Calculated properties

Calculations on monoclinic Zr3CoGe3 [C2/m, #12] with r²SCAN yield an average Bader volume of Zr of 15.1 Å^3, an average Bader volume of Co of 14.8 Å^3 and an average Bader volume of Ge of 20.6 Å^3. With r²SCAN, we obtain for Mn2Pd8Te [C2/m] an average Bader volume of Mn of 11.1 Å^3, an average Bader volume of Pd of 16.3 Å^3 and an average Bader volume of Te of 18.6 Å^3. Calculations on Ba2PdAu3Al4 [P-4m2] with r²SCAN yield an average Bader volume of Ba of 25.1 Å^3, an average Bader volume of Pd of 26.5 Å^3, an average Bader volume of Au of 33.9 Å^3 and an average Bader volume of Al of 11.3 Å^3. Calculations on monoclinic Mg2FeO3 [Cm, #8] with r²SCAN+U yield an average Bader volume of Mg of 4.5 Å^3, an average Bader volume of Fe of 9.1 Å^3 and an average Bader volume of O of 13.2 Å^3. Calculations on monoclinic FeSnF4 [P2_1/c, #14] with r²SCAN+U yield an average Bader volume of Fe of 10.2 Å^3, an average Bader volume of Sn of 18.7 Å^3 and an average Bader volume of F of 13.8 Å^3. Calculations on orthorhombic LaRu2IrB2 [Cmmm, #65] with r²SCAN yield an average Bader volume of La of 18.1 Å^3, an average Bader volume of Ir of 17.5 Å^3, an average Bader volume of Ru of 15.4 Å^3 and an average Bader volume of B of 7.7 Å^3. With r²SCAN+rVV10, we obtain for CuInF6 [C2/m] an average Bader volume of Cu of 7.0 Å^3, an average Bader volume of In of 11.3 Å^3 and an average Bader volume of F of 13.3 Å^3. Calculations on monoclinic C10H10N2O2S [Cc, #9] with r²SCAN+rVV10 yield an average Bader volume of C of 9.5 Å^3, an average Bader volume of H of 6.0 Å^3, an average Bader volume of O of 16.9 Å^3, an average Bader volume of N of 15.4 Å^3 and an average Bader volume of S of 24.8 Å^3. Calculations on tetragonal ScZrAs2 [I4_1/amd, #141] with r²SCAN yield an average Bader volume of Sc of 11.0 Å^3, an average Bader volume of Zr of 14.5 Å^3 and an average Bader volume of As of 27.9 Å^3. With r²SCAN+rVV10, we obtain for rhombohedral Rb4LaCe3S8 [R-3m, #166] an average Bader volume of Rb of 28.3 Å^3, an average Bader volume of La of 21.5 Å^3, an average Bader volume of Ce of 20.8 Å^3 and an average Bader volume of S of 34.9 Å^3. Calculations on tetragonal NdBi2O4Cl [P4/mmm, #123] with r²SCAN yield an average Bader volume of Nd of 15.7 Å^3, an average Bader volume of Bi of 20.3 Å^3, an average Bader volume of O of 13.6 Å^3 and an average Bader volume of Cl of 29.2 Å^3. Calculations on triclinic C16H15CdClN2O2S [P-1, #2] with r²SCAN+rVV10 yield an average Bader volume of Cl of 32.4 Å^3. With r²SCAN, we obtain for rhombohedral RbCa2NpO6 [R3, #146] an average Bader volume of Rb of 24.0 Å^3, an average Bader volume of Ca of 12.5 Å^3, an average Bader volume of Np of 13.7 Å^3 and an average Bader volume of O of 16.8 Å^3. With r²SCAN+rVV10, we obtain for Rb2La2USe6 [C2/m] an average Bader volume of Rb of 29.9 Å^3, an average Bader volume of La of 22.4 Å^3, an average Bader volume of U of 21.1 Å^3 and an average Bader volume of Se of 40.9 Å^3. With r²SCAN+rVV10, we obtain for trigonal RbInGa2I8 [P-3, #147] an average Bader volume of Rb of 35.5 Å^3, an average Bader volume of In of 32.4 Å^3, an average Bader volume of Ga of 15.4 Å^3 and an average Bader volume of I of 52.2 Å^3. Calculations on tetragonal La2Ir3AgSn4 [P-4m2, #115] with r²SCAN yield an average Bader volume of La of 22.8 Å^3, an average Bader volume of Ir of 26.3 Å^3, an average Bader volume of Ag of 20.4 Å^3 and an average Bader volume of Sn of 20.2 Å^3. With r²SCAN+rVV10, we obtain for monoclinic Tl3YSn2Se6 [C2/m, #12] an average Bader volume of Tl of 30.1 Å^3, an average Bader volume of Y of 15.4 Å^3, an average Bader volume of Sn of 20.0 Å^3 and an average Bader volume of Se of 31.5 Å^3. With r²SCAN+rVV10, we obtain for monoclinic Ag2HgIBr3 [Cm, #8] an average Bader volume of Ag of 20.0 Å^3, an average Bader volume of Hg of 22.9 Å^3, an average Bader volume of I of 38.8 Å^3 and an average Bader volume of Br of 31.8 Å^3. Calculations on rhombohedral Sr6CdHf(BO3)6 [R-3, #148] with r²SCAN yield an average Bader volume of Sr of 16.5 Å^3, an average Bader volume of Cd of 14.5 Å^3, an average Bader volume of Hf of 9.6 Å^3, an average Bader volume of B of 1.5 Å^3 and an average Bader volume of O of 15.0 Å^3. With r²SCAN, we obtain for cubic Mg3Ni20P6 [Fm-3m, #225] an average Bader volume of Mg of 5.4 Å^3, an average Bader volume of Ni of 12.2 Å^3 and an average Bader volume of P of 12.2 Å^3. Calculations on hexagonal BaPdBi [P-6m2, #187] with r²SCAN+rVV10 yield an average Bader volume of Ba of 28.6 Å^3, an average Bader volume of Pd of 28.6 Å^3 and an average Bader volume of Bi of 36.1 Å^3. Calculations on monoclinic selenium disulphide [C2, #5] with r²SCAN+rVV10 yield an average Bader volume of Se of 27.2 Å^3 and an average Bader volume of S of 24.4 Å^3. Calculations on monoclinic C18H17NO4 [P2_1, #4] with r²SCAN+rVV10 yield an average Bader volume of C of 9.6 Å^3, an average Bader volume of H of 6.5 Å^3, an average Bader volume of O of 16.6 Å^3 and an average Bader volume of N of 11.3 Å^3. Calculations on monoclinic Y2Co [C2/m, #12] with r²SCAN yield an average Bader volume of Y of 22.5 Å^3 and an average Bader volume of Co of 30.0 Å^3. Calculations on orthorhombic Y2Pt4Al3 [Cmce, #64] with r²SCAN yield an average Bader volume of Y of 14.4 Å^3, an average Bader volume of Pt of 27.8 Å^3 and an average Bader volume of Al of 6.6 Å^3. Calculations on tetragonal HfZr4Cu [P4/mmm, #123] with r²SCAN yield an average Bader volume of Hf of 25.1 Å^3, an average Bader volume of Zr of 20.5 Å^3 and an average Bader volume of Cu of 19.7 Å^3. Calculations on tetragonal CuAmOS [P4/nmm, #129] with r²SCAN yield an average Bader volume of Cu of 12.2 Å^3, an average Bader volume of Am of 18.1 Å^3, an average Bader volume of O of 11.6 Å^3 and an average Bader volume of S of 21.5 Å^3. With r²SCAN+U, we obtain for triclinic TlMnF6 [P-1, #2] an average Bader volume of Tl of 15.2 Å^3, an average Bader volume of Mn of 7.5 Å^3 and an average Bader volume of F of 14.8 Å^3. Calculations on triclinic Pd4Au2Sn [P1, #1] with r²SCAN yield an average Bader volume of Pd of 15.9 Å^3, an average Bader volume of Au of 17.8 Å^3 and an average Bader volume of Sn of 15.6 Å^3. With r²SCAN+rVV10, we obtain for Ra2SrN2 [P-3m1] an average Bader volume of Ra of 37.9 Å^3, an average Bader volume of Sr of 18.6 Å^3 and an average Bader volume of N of 19.9 Å^3. Calculations on monoclinic lithium indium double tungstate [C2/c, #15] with r²SCAN yield an average Bader volume of Li of 3.3 Å^3, an average Bader volume of In of 11.4 Å^3, an average Bader volume of W of 8.9 Å^3 and an average Bader volume of O of 13.2 Å^3. Calculations on C6H4IN3 [P21/c] with r²SCAN+rVV10 yield an average Bader volume of C of 10.4 Å^3, an average Bader volume of H of 5.9 Å^3, an average Bader volume of N of 12.6 Å^3 and an average Bader volume of I of 40.7 Å^3.